DFT results

the (110) intermetallic Ti₄FeRh surface (No. 123) (8.5 Å film) was studied in HSE06 (remark: doubtful: it includes the strain energy of another functional's geometry), where its surface energy equals 2.34 J/m².